Formula, Case, Method, Remark, Result
T-phase (P42/nmc) Hf₀.₅Zr₀.₅O₂ (110) film with 6 layers of metal ions and vacuum on both sides, "pristine surface, alternating planes of hafnium and zirconium, indexed using lattice parameters 3.6, 3.6 and 5.2 Å", PBEsol on r2SCAN+rVV10 geometries, not checked against measurements, parent bulk phase energy with the monoclinic (P21/c) bulk set to zero 106.6 meV per cation
"Cu2O(100) with 5.6 bridging OH per nm² (a model of copper's native oxide), carrying the product of Ru(EtCp)2 → C14H17Ru* + H* (by C-H scission, and then H2O leaves to the gas, taking the surface's OH with it)", "H2 adsorbed, 1.43 nm² cell", transition-state theory on r2SCAN+rVV10, not checked against measurements; the precursor's own reaction is doubtful; the reference surface relaxed to a lower form, common logarithm of k_des in s⁻¹ for the molecularly adsorbed species leaving intact at 350 °C 13.1; common logarithm of k_des in s⁻¹ for the molecularly adsorbed species leaving intact at 450 °C 13.1
"Mg-substituted GaAs (F-43m, 3.7% Mg occupancy on the Ga site, 8.1×10²⁰ cm⁻³)", "neutral dopants in a periodic supercell, undoped r2SCAN lattice parameters, without SOC", TASK on r2SCAN geometries, not checked against measurements, cell volume times rms matrix element of the dopant potential between valence states separated by 0.64 Å⁻¹ and lying 0.34 eV from the band edge 28 eV Å³
organosilicate glass (SiCOH) with CH3/Si = 1/3 (Si₃₀C₁₀O₅₅H₃₀ model), "reaction Si-O + HCl → Si-Cl + H-O of one molecule with one Si-O bond, one typical bond, r = 1.62 Å, θ(Si–O–Si) = 132°, nearest neighbors of attacked Si: 4 O, of leaving O: 2 Si", transition-state theory on r2SCAN+rVV10, not checked against measurements; the glass is a bond-switching model; the highest of 2 saddles; no tunnelling or back reaction, "log10 of the pre-exponential factor in s⁻¹ at 900 °C, including the zero-point contribution 11.9"